Calculated properties

NdTa7O19 (P-6c2) was studied in r²SCAN, where its mean Bader basin volume (Nd) equals 17.1 Å³, its mean Bader basin volume (Ta) equals 8.9 Å³ and its mean Bader basin volume (O) equals 13.2 Å³.
Al2(CN2)3 (R-3c) was studied in r²SCAN, where its mean Bader basin volume (Al) equals 3.5 Å³, its mean Bader basin volume (C) equals 5.6 Å³ and its mean Bader basin volume (N) equals 15.5 Å³.
Within r2SCAN+rVV10, KLaCdBr6 (P-31c) is found to have a mean Bader basin volume (K) of 22.1 Å³, a mean Bader basin volume (La) of 21.8 Å³, a mean Bader basin volume (Cd) of 17.0 Å³ and a mean Bader basin volume (Br) of 42.4 Å³.
Within r²SCAN, Y11In9Ga4 (Cmmm) is found to have a mean Bader basin volume (Y) of 18.2 Å³, a mean Bader basin volume (In) of 32.8 Å³ and a mean Bader basin volume (Ga) of 26.5 Å³.
LiZnRhF6 (P42nm) was studied in r²SCAN, where its mean Bader basin volume (Li) equals 2.9 Å³, its mean Bader basin volume (Zn) equals 8.6 Å³, its mean Bader basin volume (Rh) equals 12.0 Å³ and its mean Bader basin volume (F) equals 12.8 Å³.
CrNiIr6 (P4/mmm) was studied in r²SCAN, where its mean Bader basin volume (Cr) equals 8.7 Å³, its mean Bader basin volume (Ni) equals 9.5 Å³ and its mean Bader basin volume (Ir) equals 15.2 Å³.
AgTeBr4 (Cccm) was studied in r2SCAN+rVV10, where its mean Bader basin volume (Ag) equals 19.8 Å³, its mean Bader basin volume (Te) equals 23.1 Å³ and its mean Bader basin volume (Br) equals 34.8 Å³.
Zr2Co5B4 (Fmmm) was studied in r²SCAN, where its mean Bader basin volume (Zr) equals 12.7 Å³, its mean Bader basin volume (Co) equals 11.1 Å³ and its mean Bader basin volume (B) equals 8.4 Å³.
Within r²SCAN, HfCoIr (Imma) is found to have a mean Bader basin volume (Hf) of 13.3 Å³, a mean Bader basin volume (Co) of 12.1 Å³ and a mean Bader basin volume (Ir) of 20.3 Å³.
Within r²SCAN, ordered VGa0.75Al0.25 (Pm) is found to have a mean Bader basin volume (V) of 12.7 Å³, a mean Bader basin volume (Ga) of 17.3 Å³ and a mean Bader basin volume (Al) of 13.1 Å³.
MnNi6As (P4/mmm) was studied in r²SCAN, where its mean Bader basin volume (Mn) equals 10.0 Å³, its mean Bader basin volume (Ni) equals 10.9 Å³ and its mean Bader basin volume (As) equals 14.1 Å³.
Gd2SnI2 (P-3m1) was studied in r2SCAN+rVV10, where its mean Bader basin volume (Gd) equals 19.8 Å³, its mean Bader basin volume (Sn) equals 41.7 Å³ and its mean Bader basin volume (I) equals 48.8 Å³.
Within r²SCAN, Co3Ge4 (Pnma) is found to have a mean Bader basin volume (Co) of 12.0 Å³ and a mean Bader basin volume (Ge) of 14.6 Å³.
SrAu3Ga4 (P4/mmm) was studied in r²SCAN, where its mean Bader basin volume (Sr) equals 19.2 Å³, its mean Bader basin volume (Au) equals 26.6 Å³ and its mean Bader basin volume (Ga) equals 16.5 Å³.
Within r²SCAN, IrAlSi (Pmn21) is found to have a mean Bader basin volume (Ir) of 26.4 Å³, a mean Bader basin volume (Al) of 5.7 Å³ and a mean Bader basin volume (Si) of 10.9 Å³.
Within r²SCAN, SrSeO3 (P21/c) is found to have a mean Bader basin volume (Sr) of 16.9 Å³, a mean Bader basin volume (Se) of 15.4 Å³ and a mean Bader basin volume (O) of 15.9 Å³.